[LDA on r2SCAN+rVV10 geometries] free-standing (211) slab of antipolar orthorhombic (Pbca) ZrO₂ with 5 cation layers, orientation given for a 10.1 × 5.3 × 5.1 Å bulk cell, each surface carrying 4 adsorbed H₂O per 91 Å² (remark: not checked against measurements): energy with respect to the bulk monoclinic (P21/c) phase and isolated H₂O at 0 K = 84.1 meV per cation, polymorph energy of the bulk from which the slab was cut, measured from the monoclinic (P21/c) bulk = 26.4 meV per cation